Formula	Space group	Method	Remark	Mixing energy relative to Ga<sub>6</sub>PAs<sub>5</sub> and In<sub>6</sub>PAs<sub>5</sub> in the Cm structure [meV atom⁻¹]
In<sub>3</sub>Ga<sub>3</sub>PAs<sub>5</sub>	#1	HSE06	doubtful: it includes the strain energy of another functional's geometry	21.40